Simulation summary

Ti2MoAl3(100) slab [Cmmm], 4.1 Å thick layer | HSE12 | near-Fermi-level density of states (DOS, window half-width ≈ 0.2 eV) 0.425 states/eV per atom
Hf2NiAsP(10-10) slab [P6_3/mmc], 13.0 Å thick layer | HISS | near-Fermi-level density of states (DOS, window half-width ≈ 0.2 eV) 0.229 states/eV per atom
Pd2NiTe2(010) slab [Ibam], 5.6 Å thick layer | r2SCAN | near-Fermi-level density of states (DOS, window half-width ≈ 0.2 eV) 0.575 states/eV per atom
MoPt5(010) slab [Cmmm], 17.7 Å thick layer | PBEsol | near-Fermi-level density of states (DOS, window half-width ≈ 0.2 eV) 1.242 states/eV per atom
Co2Ni3Al2 [C2/m], (100) surface, 3.7 Å film | PBEsol | near-Fermi-level density of states (DOS, window half-width ≈ 0.2 eV) 1.413 states/eV per atom | spin polarization near the Fermi level -65.93 % | max. atomic spin moment m_s 1.501 μB
MoSi2-type Ti2Pd [I4/mmm] | mBEEF | near-Fermi-level density of states (DOS, window half-width ≈ 0.2 eV) 0.590 states/eV per atom | mean Fermi speed 4.512 10⁵ m/s
Ni2SeTe2(001) slab [P-1], 9.9 Å thick layer | r2SCAN | near-Fermi-level density of states (DOS, window half-width ≈ 0.2 eV) 0.613 states/eV per atom
NbRu3Ge2 [P4/mmm] | HSE06 | near-Fermi-level density of states (DOS, window half-width ≈ 0.2 eV) 0.458 states/eV per atom
ScZrRuCo [P4mm], (110) surface, 9.0 Å film | r2SCAN | near-Fermi-level density of states (DOS, window half-width ≈ 0.2 eV) 0.605 states/eV per atom | spin polarization near the Fermi level -18.88 %
rock-salt NpS(001) slab, 8.1 Å thick layer | PBEsol | near-Fermi-level density of states (DOS, window half-width ≈ 0.2 eV) 3.444 states/eV per atom | spin polarization near the Fermi level 88.73 % | max. atomic spin moment m_s 3.417 μB
Ta8Ni [I4/mmm], (110) surface, 6.7 Å film | optB88-vdW | near-Fermi-level density of states (DOS, window half-width ≈ 0.2 eV) 1.218 states/eV per atom
EuIrSn2 [Cmcm], (010) surface, 5.5 Å film | HSE06 | near-Fermi-level density of states (DOS, window half-width ≈ 0.2 eV) 0.524 states/eV per atom | spin polarization near the Fermi level 10.98 % | max. atomic spin moment m_s 6.970 μB
Nb3MoCN2 [Immm] | PBEsol | near-Fermi-level density of states (DOS, window half-width ≈ 0.2 eV) 0.394 states/eV per atom
LaTa2Fe3(110) slab [P4/mmm], 8.6 Å thick layer | AM05 | near-Fermi-level density of states (DOS, window half-width ≈ 0.2 eV) 1.324 states/eV per atom | spin polarization near the Fermi level -44.02 % | max. atomic spin moment m_s 1.675 μB
PdSe2 [Pa-3], (001) surface, 9.3 Å film | r2SCAN | near-Fermi-level density of states (DOS, window half-width ≈ 0.2 eV) 0.412 states/eV per atom
TiNbMo2N4 [P-6m2] | BEEF-vdW | near-Fermi-level density of states (DOS, window half-width ≈ 0.2 eV) 0.426 states/eV per atom
YbIn3(111) slab [Pm-3m], 10.5 Å thick layer | r2SCAN (remark: doubtful) | near-Fermi-level density of states (DOS, window half-width ≈ 0.2 eV) 1.300 states/eV per atom
MnRu5Al4(110) slab [P4/mmm], 6.3 Å thick layer | LDA | near-Fermi-level density of states (DOS, window half-width ≈ 0.2 eV) 1.093 states/eV per atom | spin polarization near the Fermi level 7.24 % | max. atomic spin moment m_s 2.818 μB
CoPtNiAl(11-20) slab [R3m], 4.0 Å thick layer | PBEsol+SOC | near-Fermi-level density of states (DOS, window half-width ≈ 0.2 eV) 1.062 states/eV per atom | max. atomic spin moment m_s 1.684 μB | maximum absolute site-resolved orbital moment m_orb 0.095 μB
MgZnIn, (11-20) thin film, thickness: approx. 9 Å | HSE06 (remark: doubtful) | near-Fermi-level density of states (DOS, window half-width ≈ 0.2 eV) 0.425 states/eV per atom
CaGaAl2, (001) thin film, slab thickness of about 11 Å, indexed in the ordered cell, Al atoms nearest the surface replaced with In | r2SCAN (remark: doubtful) | near-Fermi-level density of states (DOS, window half-width ≈ 0.2 eV) 0.418 states/eV per atom
gamma-BeCu(110) slab, 15.1 Å thick layer | TM (remark: doubtful: the cell isn't fully relaxed) | near-Fermi-level density of states (DOS, window half-width ≈ 0.2 eV) 0.300 states/eV per atom
CsCl-type TmCd [Pm-3m], (110) surface, 5.2 Å film | r2SCAN | near-Fermi-level density of states (DOS, window half-width ≈ 0.2 eV) 2.944 states/eV per atom | spin polarization near the Fermi level -72.82 % | max. atomic spin moment m_s 1.475 μB
Ta2WO6(001) slab [P4_2/mnm], 16.9 Å thick layer | v2-sregTM | near-Fermi-level density of states (DOS, window half-width ≈ 0.2 eV) 0.335 states/eV per atom
Sc3AsTe(100) slab [P2_1/m], 12.8 Å thick layer | HSE06 | near-Fermi-level density of states (DOS, window half-width ≈ 0.2 eV) 0.562 states/eV per atom
WPt3(10-10) slab [P6_3/mmc], 9.5 Å thick layer | LDA | near-Fermi-level density of states (DOS, window half-width ≈ 0.2 eV) 0.716 states/eV per atom
Sr2Mg6Zn3 [P-62m], (10-10) surface, 14.7 Å film | r²SCAN+D3(BJ)-ATM (remark: doubtful) | near-Fermi-level density of states (DOS, window half-width ≈ 0.2 eV) 0.588 states/eV per atom
Y4Ir2Pd(10-11) slab [R-3m], 12.3 Å thick layer | r2SCAN | near-Fermi-level density of states (DOS, window half-width ≈ 0.2 eV) 0.682 states/eV per atom
SrMg2Ag2Sn2(10-10) slab [R-3m], 6.8 Å thick layer | LDA | near-Fermi-level density of states (DOS, window half-width ≈ 0.2 eV) 0.488 states/eV per atom
Mn2Rh3Ge [P-3m1], (11-20) surface, 6.4 Å film | r2SCAN | near-Fermi-level density of states (DOS, window half-width ≈ 0.2 eV) 0.561 states/eV per atom | spin polarization near the Fermi level 21.06 % | max. atomic spin moment m_s 4.260 μB
Ni3AgSn2Bi [Cm] | r2SCAN | near-Fermi-level density of states (DOS, window half-width ≈ 0.2 eV) 0.511 states/eV per atom
NbPt6Ni2, (100) film, about 11 Å thick (on the ordered crystal's own axes), with Pd for the outermost Pt | HSE06 | near-Fermi-level density of states (DOS, window half-width ≈ 0.2 eV) 0.578 states/eV per atom